{"formula": "O vacancy near the interface between amorphous HfO2 and monolayer WS2, HfO2 on top", "case": "4.3 Å into the amorphous HfO2 from interface 2, at a site bonded to 4 Hf", "xc": "HSE06+D3(BJ)", "remark": "one site in one model; one charge is only metastable; includes a wider rearrangement of the stack; not converged with the cell's size; a lower structure may be missing; this method missed its lab check; includes rebonding", "ε_vert(+1 → +2) − E_VBM(monolayer WS2) [eV]": 1.18, "structural relaxation energy after vertical charging, q = +1 to q = +2 [eV]": 1.83, "ΔQ (+2/+1) [amu^½ Å]": 25.8}